Simulation summary

r2SCAN+rVV10 gives Y6BiSb3Te2 (C2/m) a plasma frequency of 3.82 eV, a rms Fermi velocity of 7.51 ×10⁵ m/s, a resistivity times mean free path of 25.8 ×10⁻¹⁶ Ω m², a lowest plasma frequency of 3.67 eV, a highest plasma frequency of 3.93 eV and a resistivity times mean free path along best axis of 24.5 ×10⁻¹⁶ Ω m².
r2SCAN gives tetragonal AlTa5Ge2 (#140) a plasma frequency of 2.41 eV, a rms Fermi velocity of 4.63 ×10⁵ m/s, a resistivity times mean free path of 40.7 ×10⁻¹⁶ Ω m², a lowest plasma frequency of 2.32 eV, a highest plasma frequency of 2.56 eV and a resistivity times mean free path along best axis of 37.9 ×10⁻¹⁶ Ω m².
r2SCAN+rVV10 predicts that triclinic AuAg5Te6 (#2) has a plasma frequency of 3.51 eV, a rms Fermi velocity of 6.13 ×10⁵ m/s, a resistivity times mean free path of 26.2 ×10⁻¹⁶ Ω m², a lowest plasma frequency of 2.10 eV, a highest plasma frequency of 5.12 eV and a resistivity times mean free path along best axis of 13.1 ×10⁻¹⁶ Ω m².
r2SCAN predicts that monoclinic iron ditelluride (FeTe2) (#12) has a plasma frequency of 2.07 eV, a rms Fermi velocity of 2.91 ×10⁵ m/s, a resistivity times mean free path of 35.7 ×10⁻¹⁶ Ω m², a lowest plasma frequency of 1.30 eV, a highest plasma frequency of 2.59 eV and a resistivity times mean free path along best axis of 23.5 ×10⁻¹⁶ Ω m².
r2SCAN predicts that cubic AuPdSc2 (#225) has a plasma frequency of 6.17 eV, a rms Fermi velocity of 6.36 ×10⁵ m/s and a resistivity times mean free path of 8.59 ×10⁻¹⁶ Ω m².
r2SCAN predicts that orthorhombic ZnAuNbTi (#47) has a plasma frequency of 4.65 eV, a rms Fermi velocity of 4.36 ×10⁵ m/s, a resistivity times mean free path of 10.8 ×10⁻¹⁶ Ω m², a lowest plasma frequency of 4.28 eV, a highest plasma frequency of 5.27 eV and a resistivity times mean free path along best axis of 8.21 ×10⁻¹⁶ Ω m².
r2SCAN predicts that tetragonal GaZn3Rh4 (#139) has a plasma frequency of 6.65 eV, a rms Fermi velocity of 7.85 ×10⁵ m/s, a resistivity times mean free path of 9.11 ×10⁻¹⁶ Ω m², a lowest plasma frequency of 6.49 eV, a highest plasma frequency of 6.72 eV and a resistivity times mean free path along best axis of 8.83 ×10⁻¹⁶ Ω m².
r2SCAN predicts that tetragonal Zn6NbSc (#123) has a plasma frequency of 3.65 eV, a rms Fermi velocity of 3.99 ×10⁵ m/s, a resistivity times mean free path of 15.9 ×10⁻¹⁶ Ω m², a lowest plasma frequency of 2.32 eV, a highest plasma frequency of 4.15 eV and a resistivity times mean free path along best axis of 12.5 ×10⁻¹⁶ Ω m².
r2SCAN predicts that tetragonal Cu2Mg4Y (#136) has a plasma frequency of 4.91 eV, a rms Fermi velocity of 5.77 ×10⁵ m/s, a resistivity times mean free path of 12.8 ×10⁻¹⁶ Ω m², a lowest plasma frequency of 4.75 eV, a highest plasma frequency of 5.23 eV and a resistivity times mean free path along best axis of 11.4 ×10⁻¹⁶ Ω m².
r2SCAN predicts that YTaPt6 (P4/mmm) has a plasma frequency of 1.92 eV, a rms Fermi velocity of 4.35 ×10⁵ m/s, a resistivity times mean free path of 70.7 ×10⁻¹⁶ Ω m², a lowest plasma frequency of 1.89 eV, a highest plasma frequency of 1.93 eV and a resistivity times mean free path along best axis of 68.4 ×10⁻¹⁶ Ω m².
r2SCAN gives orthorhombic IrFeZr (#74) a plasma frequency of 2.81 eV, a rms Fermi velocity of 3.04 ×10⁵ m/s, a resistivity times mean free path of 20.2 ×10⁻¹⁶ Ω m², a lowest plasma frequency of 2.53 eV, a highest plasma frequency of 3.04 eV and a resistivity times mean free path along best axis of 17.7 ×10⁻¹⁶ Ω m².
r2SCAN gives tetragonal Pd3SrTe (#107) a plasma frequency of 3.40 eV, a rms Fermi velocity of 3.41 ×10⁵ m/s, a resistivity times mean free path of 15.5 ×10⁻¹⁶ Ω m², a lowest plasma frequency of 3.35 eV, a highest plasma frequency of 3.43 eV and a resistivity times mean free path along best axis of 15.2 ×10⁻¹⁶ Ω m².
r2SCAN predicts that Sc3ZrB8 (P6/mmm) has a plasma frequency of 4.59 eV, a rms Fermi velocity of 5.88 ×10⁵ m/s, a resistivity times mean free path of 14.3 ×10⁻¹⁶ Ω m², a lowest plasma frequency of 3.83 eV, a highest plasma frequency of 4.92 eV and a resistivity times mean free path along best axis of 11.9 ×10⁻¹⁶ Ω m².
r2SCAN gives Y2Pd5Cu5 (Pmmm) a plasma frequency of 4.22 eV, a rms Fermi velocity of 5.70 ×10⁵ m/s, a resistivity times mean free path of 16.7 ×10⁻¹⁶ Ω m², a lowest plasma frequency of 3.50 eV, a highest plasma frequency of 5.38 eV and a resistivity times mean free path along best axis of 10.9 ×10⁻¹⁶ Ω m².
r2SCAN gives cubic ZnCu2Hf (#225) a plasma frequency of 4.95 eV, a rms Fermi velocity of 6.55 ×10⁵ m/s and a resistivity times mean free path of 13.6 ×10⁻¹⁶ Ω m².
r2SCAN gives hexagonal discandium carbide (Sc2C) (#194) a plasma frequency of 2.10 eV, a rms Fermi velocity of 2.69 ×10⁵ m/s, a resistivity times mean free path of 30.9 ×10⁻¹⁶ Ω m², a lowest plasma frequency of 1.49 eV, a highest plasma frequency of 2.35 eV and a resistivity times mean free path along best axis of 24.3 ×10⁻¹⁶ Ω m².